crystal, symmetry, method, remark, energy of mixing from HfZrO4 and HfZrS4 in the Cmmm structure [meV/atom]
HfZrS₃O, Amm2, SevenNet-0 (machine-learned potential), doubtful: the cell and its end members may not have kept one structure, 46.74
HfZrSO₃, Amm2, PBE, doubtful: the cell and its end members may not have kept one structure, 88.09